Task: estimate the r2SCAN+rVV10 result for Ca5Bi3F (#140) (calculated at 300 K).
Answer: median mean free path of heat-carrying phonons 18 nm, median group velocity of heat-carrying phonons 1.8 km/s and median phonon lifetime (heat-carrying modes) 9.7 ps

Q: What does r2SCAN give for Zn3MnSe4 (#121) (calculated at 600 K)?
A: The median mean free path of heat-carrying phonons is 76 nm, the median group velocity of heat-carrying phonons is 2.3 km/s and the median phonon lifetime (heat-carrying modes) is 30 ps.

Q: What does r2SCAN+rVV10 give for SiSe2 (#14) (calculated at 300 K)?
A: The median mean free path of heat-carrying phonons is 14 nm, the median group velocity of heat-carrying phonons is 1.3 km/s and the median phonon lifetime (heat-carrying modes) is 11 ps.

Task: estimate the r2SCAN result for Sc5Ge3 (P63/mcm) (at 300 K).
Answer: median mean free path of heat-carrying phonons 38 nm, median group velocity of heat-carrying phonons 3.4 km/s and median phonon lifetime (heat-carrying modes) 10 ps

Task: estimate the r2SCAN result for RhPTe (#198) (calculated at 600 K).
Answer: median mean free path of heat-carrying phonons 76 nm, median group velocity of heat-carrying phonons 3.1 km/s and median phonon lifetime (heat-carrying modes) 22 ps

Task: estimate the r2SCAN+U+rVV10 result for TlMnCl3 (#62) (calculated at 300 K).
Answer: median mean free path of heat-carrying phonons 14 nm, median group velocity of heat-carrying phonons 1.4 km/s and median phonon lifetime (heat-carrying modes) 11 ps

Q: What does r2SCAN+rVV10 give for HgGa4Sb4Te (#160) (calculated at 600 K)?
A: The median mean free path of heat-carrying phonons is 9.6 nm, the median group velocity of heat-carrying phonons is 1.7 km/s and the median phonon lifetime (heat-carrying modes) is 5.7 ps.

Q: What does r2SCAN+rVV10 give for LaMg3As3 (#148) (calculated at 300 K)?
A: The median mean free path of heat-carrying phonons is 59 nm, the median group velocity of heat-carrying phonons is 2.7 km/s and the median phonon lifetime (heat-carrying modes) is 20 ps.

Task: estimate the r2SCAN result for KFe2S3 (#63) (calculated at 300 K).
Answer: median mean free path of heat-carrying phonons 5.7 nm, median group velocity of heat-carrying phonons 2.3 km/s and median phonon lifetime (heat-carrying modes) 2.2 ps

Q: What does r2SCAN+U give for Rh2O3(II)-type Fe2O3 (#60) (calculated at 300 K)?
A: The median mean free path of heat-carrying phonons is 40 nm, the median group velocity of heat-carrying phonons is 3.9 km/s and the median phonon lifetime (heat-carrying modes) is 8.5 ps.

Q: What does r2SCAN give for IrAsSe (#29) (calculated at 300 K)?
A: The median mean free path of heat-carrying phonons is 130 nm, the median group velocity of heat-carrying phonons is 2.9 km/s and the median phonon lifetime (heat-carrying modes) is 40 ps.

Q: What does r2SCAN give for SrVTeO6 (#149) (calculated at 300 K)?
A: The median mean free path of heat-carrying phonons is 18 nm, the median group velocity of heat-carrying phonons is 3.1 km/s and the median phonon lifetime (heat-carrying modes) is 5.7 ps.